Simulation summary

amorphous In-Ga-Zn oxide (In:Ga:Zn = 5:1:6), H atom (neighbours Ga at 1.63 Å (which has 3 O), Zn at 1.72 Å (3 O); nearest O at 2.67 and 2.69 Å) at an O vacancy holding one H (charge +1; as H on metal; the missing O was bonded to 1 In, 1 Ga and 1 Zn; nearest metals Zn at 1.8 Å, Ga at 2.0 Å, In at 2.7 Å, Zn at 3.3 Å and Zn at 3.4 Å) / r²SCAN (remark: such values missed their lab check, which had only other elements; a learned potential made the glass) / quadrupole coupling C_Q of ²H: 0.080 MHz / field-gradient asymmetry η: 0.23
amorphous In-Ga-Zn oxide (In:Ga:Zn = 1:1:4), O atom (bonded to 1 In, 1 Ga and 2 Zn; 3.93 Å from the defect) at interstitial H (charge +1; as a hydroxyl; nearest metals Zn at 2.4 Å, Ga at 2.5 Å, Zn at 2.7 Å, Zn at 2.7 Å and Zn at 2.7 Å) / r²SCAN (remark: such values missed their lab check; a learned potential made the glass; includes a lasting rearrangement of the glass) / quadrupole coupling C_Q of ¹⁷O: 3.56 MHz / field-gradient asymmetry η: 0.64
Ir adatom on Ir(111), 1.5% biaxial compression / transition-state theory on PBEsol with r2SCAN+rVV10's prefactor (remark: not checked against measurements) / rate per path of hopping in the easiest direction (25 °C): 4.4e+06 s⁻¹ / rate per path of hopping in the easiest direction (100 °C): 5.9e+07 s⁻¹ / rate per path of hopping in the easiest direction (250 °C): 1.2e+09 s⁻¹ / rate per path of hopping in the easiest direction (400 °C): 6e+09 s⁻¹
monoclinic hafnium(IV) oxide, (Ti$_{Hf}$ + V$_{O}$) complex, charge -1, spin 1/2, on the O site with 3 Hf at a mean 2.08 Å, about C1 symmetry, nucleus: O with 2 Hf at 2.02 to 2.03 Å and 1 Ti at 2.06 Å, 2.06 Å from the atom with the most spin / PBEsol on HSE06 geometries / isotropic ¹⁷O hyperfine coupling a: 4.07 MHz / axial ¹⁷O hyperfine coupling b (A∥ = a + 2b): -1.30 MHz / quadrupole coupling eQVzz/h of ¹⁷O: 0.49 MHz / net spin on the atom (in its Voronoi cell): 0.008 electrons
gas-phase dissociation PGMEA⁺ (rearranged) → CH3OCH2CH(O)CH3⁺ (rearranged) + CH3CO, parent molecule: 1-methoxy-2-propyl acetate / ωB97M-V//ωB97X-D3(BJ) (remark: not checked against measurements) / dissociation energy at 0 K: 1.52 eV
perovskite SrTiO3 with 1 Hf for Ti in 4 formula units, (110) film at -2% biaxial strain, space group P1, pseudocubic axes a ≤ b, single domain at 0 K and fixed strain / r2SCAN+rVV10 with PBEsol's Born charges and ε∞ (remark: this method missed its lab check; for one orientation of the dopants; the cell is polar, so this may be a frozen ferroelectric's response; omits the quantum motion that keeps real SrTiO3 non-polar) / mean static permittivity: 139 / static permittivity normal to the film: 67.0 / static permittivity along a: 83.9 / static permittivity along b: 84.1 / static permittivity along c: 248
YF$_{3}$ surface with (010) orientation, reaction Y* + 3 F* + TMEDA(g) → Y vacancy + YF3(TMEDA)(g) (TMEDA = tetramethylethylenediamine) at a top Y atom (originally bonded to 8 F), cell area 1.66 nm² / ωB97M-V//r2SCAN+rVV10 (remark: not checked against measurements) / overall reaction energy per atom removed: 4.34 eV
gas-phase reaction TiCl3(OiPr) → TiCl2(OiPr) + Cl / ωB97M(2)//PBE0-D3(BJ) / bond dissociation enthalpy at 298 K: 394.5 kJ/mol
gas-phase reaction Al(EtCp)(CH3)2 → Al(CH3)3 + cyclo[C(CH2)CHCHCHCH] / transition-state theory on r2SCAN-D4//PBE0-D3(BJ) with Lindemann falloff (remark: the same calculation in ωB97M-V missed its lab check on main-group rates; a bond opens before this saddle, over an unknown barrier) / log10 of an upper bound on the rate constant in s⁻¹ (300 °C, in 100 Pa of N2): -2.6
BH$_{2}$OH/Ru(0001) adsorption system / detailed balance with unit sticking on r2SCAN+rVV10//rev-vdW-DF2 (remark: the same calculation in rev-vdW-DF2 missed its lab check on binding energies) / log10 of the desorption rate constant in s⁻¹ (200 °C): -9.4 / log10 of the desorption rate constant in s⁻¹ (300 °C): -4.8 / log10 of the desorption rate constant in s⁻¹ (400 °C): -1.5
gaseous NClBr, name: bromochloronitrogen / binary-encounter-Bethe (BEB) theory on Hartree-Fock orbitals with an ωB97M-V threshold (remark: not checked against measurements) / peak total electron-impact ionization cross section: 8.50 Å² / electron energy at the peak of the ionization cross section: 71 eV
Mo on Si's site in a stack of amorphous SiO2 between Mo(110) electrodes with 1.8 more O per nm², site in the amorphous SiO$_{2}$ film with 4 O bonds, 9.1 Å from the electrode's outermost plane at interface 1, 8.9×10¹³ cm⁻² / LAK (remark: one site in one model) / charge state at the electrode's Fermi level: 0.00 e / number of Bader electrons that the electrode gains from the defect: -0.06 / Bader charge of the Mo atom: 2.33 e